First-principles data

| Formula | Symmetry | System | Functional | Remark | Result |
|---|---|---|---|---|---|
| dinickel silicide (Ni₂Si) | Pnma, #62 | oxygen displaced off-center from the nickel lattice site, 4c Ni position, closest atom Si at 2.29 Å | RPBE | not checked against measurements | defect formation energy relative to the lowest-energy O site at the Ni-rich limit where a native defect becomes spontaneous 0.40 eV |
| Al2Ti | Cmmm | interstitial O next to a vacancy of Al, vacancy on the 4j Al site, with the a axis shorter than b | PBEsol | not checked against measurements | defect formation energy relative to the lowest-energy O site at the Al-rich limit where a native defect becomes spontaneous 1.40 eV; defect formation energy relative to the lowest-energy O site at the Ti-rich limit where a native defect becomes spontaneous 0.67 eV; formation energy above that of the most favorable O site, for chemical potentials at the middle of their allowed range 1.04 eV |